Calculated properties

According to GGA-PBEsol, RbKAs2F8 (C2, no. 5) has a formation energy from the elements of -2.4 eV per atom.
At the r2SCAN meta-GGA level, Ca4Zn3HgAs4 (P1, no. 1) shows a formation energy from the elements of -0.9 eV per atom.
At the GGA-PBEsol level, MnWPt10 (C2/m, no. 12) (remark: not the ground state) shows a formation energy from the elements of -0.2 eV per atom.
At the r2SCAN meta-GGA level, InAl3P3N (P3m1) shows a formation energy from the elements of -0.5 eV per atom.
At the GGA-PBEsol level, ZrCuSn (P63mc) shows a formation energy from the elements of -0.5 eV per atom.
According to r2SCAN meta-GGA, MgAl2O4 (Imma, no. 74) has a formation energy from the elements of -3.2 eV per atom. Experiment gives MgAl2O4 (spinel, Fd-3m) a formation enthalpy of -2300.3 kJ/mol (298 K, assessed for consistency with phase equilibria).
According to PET-OMat-S (machine-learned potential), CaYC4 (Cmmm) has a formation energy from the elements of -0.2 eV per atom.
At the PET-OMat-S (machine-learned potential) level, ReSn4 (I4/mmm, no. 139) shows a formation energy from the elements of 0.2 eV per atom.
According to HSE06 hybrid DFT, MoCoP (P-62m) (remark: doubtful: it includes the strain energy of another functional's geometry) has a formation energy from the elements of -0.5 eV per atom.
At the r2SCAN meta-GGA level, AgRhSe2 (R3m, no. 160) shows a formation energy from the elements of -0.3 eV per atom.
At the rSCAN level, HfSc3Ga4Sb4 (I4mm, no. 107) (remark: doubtful: it includes the strain energy of another functional's geometry) shows a formation energy from the elements of -0.5 eV per atom.
At the GGA-PBEsol level, V2TaNbC4 (Pmmm) shows a formation energy from the elements of -0.5 eV per atom.
At the r²SCAN+D3(BJ)-ATM level, BaCaScTaO6 (F-43m, no. 216) shows a formation energy from the elements of -3.5 eV per atom.
At the r²SCAN+SOC level, Zn4BiTeSBr (I-4m2, no. 119) shows a formation energy from the elements of -0.3 eV per atom.
According to GGA-PBEsol, PdAuNiSn2 (P3m1, no. 156) has a formation energy from the elements of -0.3 eV per atom.
At the LAK level, RuW2C2N (Amm2) (remark: doubtful: it includes the strain energy of another functional's geometry) shows a formation energy from the elements of 0.1 eV per atom.
According to r2SCAN meta-GGA, ZrV2N3 (R32, no. 155) (remark: doubtful: two programs disagree under PBEsol) has a formation energy from the elements of -1.3 eV per atom.
According to SCAN, Mg4SnSiO8 (F-43m, no. 216) has a formation energy from the elements of -2.8 eV per atom.
According to rVV10, ZrSn2S2Se4 (P3m1) has a formation energy from the elements of -0.7 eV per atom.
According to WC, CdAg2TiS4 (I-4, no. 82) (remark: doubtful: it includes the strain energy of another functional's geometry) has a formation energy from the elements of -0.7 eV per atom.
At the PET-OMat-S (machine-learned potential) level, CdGePBi (I212121) shows a formation energy from the elements of 0.1 eV per atom.
According to vdW-DF3-opt1, AgHgBiF6 (P3, no. 143) has a formation energy from the elements of -1.9 eV per atom.
At the GGA-PBEsol level, Al5As4Sb (I-4m2) shows a formation energy from the elements of -0.4 eV per atom.
At the r2SCAN meta-GGA level, SnPbTi2O6 (I4mm, no. 107) shows a formation energy from the elements of -2.5 eV per atom.